Within optB88-vdW//rev-vdW-DF2, an adlayer of atomic F on Ir(100) (1.19 nm² cell) is found to have an average formation energy per adsorbate at a coverage of 15.9 nm⁻², relative to gas-phase F2 of -2.29 eV, an average formation energy per adsorbate at a coverage of 18.5 nm⁻², relative to gas-phase F2 of -2.03 eV and an average formation energy per adsorbate at a coverage of 21.0 nm⁻², relative to gas-phase F2 of -1.72 eV.
Pd at an interstitial site (Pd_i) in α-gallia (R-3c) was studied in r2SCAN (remark: the spin is unsure; a lower state may be missing), where its number of unpaired electrons (q = +4) equals 0.0, its number of unpaired electrons (q = +3) equals 1, its number of unpaired electrons (q = +2) equals 2, its number of unpaired electrons (q = +1) equals 1, its number of unpaired electrons (q = 0) equals 0.0 and its μ_Pd in the PAW sphere at defect charge state q = +3 equals 0.55 μB.